Crystal & Symmetry & System & measured & Method & Remark & Result \\
\hline
Sr2TiSnO6 & Fm-3m & +2% biaxial strain in the (001) plane & - & PBE0 & - & theoretical smallest direct gap 5.365 eV \\
tetragonal tungsten trioxide & P4/nmm & biaxially strained by -1.5% in the (100) plane & - & PBE+SOC & doubtful & hole mass (harmonic mean over directions) 1.688 m_e \\
TaWS4 & - & two-dimensional (2D) nanosheet, both in-plane lattice constants changed by +3% & - & DFT-PBEsol & - & density of states within about 0.2 eV of the Fermi level 0.379 states/eV per atom \\
Mo4SSeTe6 & Pm & - & - & r²SCAN+rVV10 & doubtful: it includes the strain energy of another functional's geometry & formation energy -0.41 eV/atom \\
BiSbS3 & - & sheet, -1.5% uniaxial strain in its plane, at right angles to a shortest lattice vector & - & DFT-r2SCAN & - & theoretical smallest direct gap 1.459 eV \\
WP2 & C2/m & - & - & DFT-PBE & - & shortest distance from P to its first shell of neighbours 2.200 Å; longest distance from P to its first shell of neighbours 2.779 Å \\
Pb2ZrTiO6 & P4mm & - & - & DFT-r2SCAN & doubtful: it includes the strain energy of another functional's geometry & formation energy -2.67 eV/atom \\
ordered Sn0.75Ge0.25O2 & C2/m & uniaxial strain ∥ [010]: -2.4%, transverse dimensions constant & - & PBE0@PBE & - & theoretical band gap 3.81 eV \\
LaScFe4 & F-43m & +3% [001] uniaxial strain & - & DFT-PBEsol & - & density of states within about 0.2 eV of the Fermi level 1.105 states/eV per atom; spin polarisation near the Fermi level -25.31 %; largest spin moment on one atom 1.933 μB; energy relative to the unstrained cell 3.275 meV/atom; uniaxial stress, positive in tension 2.413 GPa \\
CdTe & Fm-3m & on the lattice of MnTe & unstrained CdTe (phase not stated): band gap = 1.44 eV (298 K, one of two polymorphs) & DFT-HSE06 & - & theoretical band gap 0.00 eV \\
LaBiAl2O6 & I-42m & - & - & DFT-r2SCAN & - & theoretical smallest direct gap 3.000 eV \\
ordered Zr0.5Ti0.5Si2 & C2/m & biaxially strained by -0.8% in the (100) plane & - & DFT-PBEsol & - & density of states within about 0.4 eV of the Fermi level 0.264 states/eV per atom; energy relative to the unstrained cell 2.055 meV/atom; mean in-plane stress, positive in tension -2.675 GPa \\
Cd4Zn2Se3Te3 & Cm & -1.2% uniaxial strain along [010] & - & DFT-PBE & - & volume 30.6 Å³/atom \\
L12 Pt3Ni & Pm-3m & -0.5% biaxial strain in the (001) plane & - & MEAM (force field) & - & energy relative to the unstrained cell 0.625 meV/atom; mean in-plane stress, positive in tension -1.441 GPa \\
FeCo3Ni3Ge & P4mm & -3.6% uniaxial strain along [100] & - & PET-OMat-S (machine-learned potential) & - & volume 11.1 Å³/atom \\
TiTa2NbC4 & Cm & biaxially strained by -1.5% in the (010) plane & - & DFT-PBEsol & - & longest distance from Ti to its first shell of neighbours 2.185 Å; strain normal to the (010) plane 0.917 % \\